With r2SCAN, we obtain for the (100) surface of HoPdBi (F-43m) (ending in half a plane of Pd over HoBi) a surface energy of 1.1 J/m².

Calculations on a (011)-oriented surface of orthorhombic Ho6Co2Al intermetallic (Immm) (top layer half a layer of Al, then Ho) with r2SCAN yield a surface energy of 1.2 J/m².

With r2SCAN, we obtain for the (310) surface of InGa2N3 (Cmc21) (ending in InGa2N2 over N) a surface energy of 1.7 J/m².

With r²SCAN+rVV10, we obtain for the (101) tetragonal In4Sb3Se surface (I-42m) (top layer half a layer of Se, then In) a surface energy of 0.4 J/m².